First-principles data

1. tetragonal PbSn4Te5 in I4/mmm, (110)-oriented surface, 12.9 Å slab: PBEsol electron affinity 3.69 eV
2. In3PAsSb, (100) film, about 9 Å thick ({100} on the underlying tetragonal axes): PBE electron affinity 4.12 eV
3. PbI2, Bi_{Pb} defect in a sheet, 1-in-12 replacement: r2SCAN electron affinity 3.78 eV
4. CsCaBr3 in P63/mmc, (10-10) surface, 6.7 Å film: LDA electron affinity 2.10 eV
5. rhombohedral Al2O3 in R-3, (11-20)-oriented surface, 4.8 Å slab: PBE electron affinity 3.40 eV [observed: Al2O3 (phase not stated): electron affinity = 1.92 eV]
6. rhombohedral Cd2SeTe in R3m, (11-20)-oriented surface, 8.9 Å slab: HSE06@PBE electron affinity 3.88 eV
7. trigonal CuInSe2 in P3m1, (11-20)-oriented surface, 8.1 Å slab: PBE+D3(BJ) electron affinity 4.41 eV [observed: CuInSe2 (chalcopyrite, I-42d): electron affinity = 4.7 eV]
8. monoclinic In2Ga3As5 in Cm, (010)-oriented surface, 8.2 Å slab: HSE06 electron affinity 3.64 eV